Simulation summary

crystal & system & functional & remark & share of O in the valence band edge & share of Bi in the valence band edge & share of Ti in the conduction band edge & share of O in the conduction band edge & share of Sc in the conduction band edge \\
\hline
perovskite SrTiO$_{3}$:Bi,Sc (4 Bi_Sr + 4 Sc_Ti per 8 f.u.) & one quasi-random supercell, relaxed to zero stress, SG Cc & r²SCAN+rVV10 & not checked against measurements & 0.73 & 0.24 & 0.83 & 0.10 & 0.05 \\